Calculated properties

1. ZnMnGa4S8 (space group C2): r²SCAN pressure derivative of the band gap 68.8 meV/GPa, calculated derivative of the band gap with respect to ln V -3.27 eV, calculated slope of the minimum direct gap vs. ln(V/V_0) -3.27 eV, d(log moment)/d(log volume) 0.04, bulk modulus −V(∂P/∂V) 47.6 GPa
2. BaV(PO4)2 (space group C2/m): r²SCAN+U m_e* (DOS) 9.5 m_0, N_C (300 K) 7.3e+20 per cm³, E(next same-spin CB) − E(lowest CB) 0.10 eV, hole effective mass m_p* 9.0 m_0, effective hole mass for density of states calculations 13 m_0, effective DOS N_v (T = 300 K) 1.1e+21 per cm³